r2SCAN gives Ti10GaSb5 (titanium gallium antimonide) in I422, no. 97 a total spin magnetic moment with spin-orbit coupling of 0.86 μB per formula unit.

r2SCAN predicts that K6SnF12 in R-3 has a total spin magnetic moment with spin-orbit coupling of 2.00 μB per formula unit.

r2SCAN gives GeTe2Ti6 in P-62m, no. 189 a total spin magnetic moment with spin-orbit coupling of 2.48 μB per formula unit.

r2SCAN predicts that Ce3N2Te2 in C2/m has a total spin magnetic moment with spin-orbit coupling of 1.97 μB per formula unit.